Computed values

monoclinic Zr5C4N [#12]
functional: DFT-r2SCAN
electronic density of states near the Fermi level (within about 0.4 eV): 0.161 states/eV per atom

tetragonal YPd5Sn [#123], Sc_Y, 25% Sc-doped
functional: DFT-PBEsol
electronic density of states near the Fermi level (within about 0.4 eV): 0.238 states/eV per atom

hexagonal CaPt4Al6 [#187], Hg_Al (5-fold site), substituted fraction x = 1/18
functional: TM
electronic density of states near the Fermi level (within about 0.4 eV): 0.355 states/eV per atom

monoclinic Ca2Y3S6 [#12]
functional: DFT (LDA)
remark: doubtful
electronic density of states near the Fermi level (within about 0.4 eV): 0.243 states/eV per atom

rhombohedral Sc2GeSe [#166], neutral V_Ge, 28-atom simulation cell
functional: DFT-PBEsol
electronic density of states near the Fermi level (within about 0.4 eV): 0.326 states/eV per atom

Pt9AlSn2 [P4/mmm], Co substituting for Pt (site 3 of 4), 1 in 36
functional: r²SCAN+rVV10
electronic density of states near the Fermi level (within about 0.4 eV): 0.381 states/eV per atom
spin polarization near EF: -8.82 %
total magnetic moment per cell: 2.829 μB
largest local spin magnetic moment μ_spin: 2.014 μB

tetragonal Y2Pt4Ge3Si [#115], neutral Ge_i, 30-atom simulation cell
functional: DFT-PBEsol
electronic density of states near the Fermi level (within about 0.4 eV): 0.335 states/eV per atom

triclinic Sn4Si4C3Ge5 [#1], Bi_Ge (site 1 of 5), substituted fraction x = 1/10
functional: DFT-PBEsol
electronic density of states near the Fermi level (within about 0.4 eV): 0.170 states/eV per atom